| Crystal | Space group | System | Method | Volume [Å³ per atom] |
|---|---|---|---|---|
| rhombohedral Mg$_{4}$ZnS$_{5}$ | R3m, #160 | -0.75% uniaxial strain parallel to [11$\bar{2}$0] | HSE | 22 |